DFT results

tetragonal ordered Zr₂Ge₀.₅Si₀.₅ in I422, #97, -4.5% biaxial strain parallel to (100), zero out-of-plane strain by r2SCAN+rVV10 => electronic DOS in a window of about ±0.2 eV centered on the Fermi energy 0.405 states/eV per atom, total energy per atom referenced to zero strain 88.46 meV atom⁻¹, half-trace of the in-plane stress tensor (compression negative) -17.77 GPa